First-principles data

compound & space group & theory & result \\
\hline
ordered Sr₀.₇₅Ca₀.₂₅Se₂ & P2, #3 & DFT-HSE06 & mean distance from Sr to its 8 nearest neighbours 3.191 Å; mean distance from Ca to its 8 nearest neighbours 3.107 Å \\
SrCaS4 & P2/c & DFT-HSE06 & mean distance from Sr to its 8 nearest neighbours 3.040 Å \\
ordered Ba₀.₅Sr₂.₅SiO₅ & Fmm2, #42 & DFT-r2SCAN & mean distance from Sr to its 8 nearest neighbours 2.727 Å \\
BaSrBeAs₂ & Cm, #8 & DFT-r2SCAN & mean distance from Sr to its 8 nearest neighbours 3.258 Å; mean distance from Ba to its 8 nearest neighbours 3.352 Å \\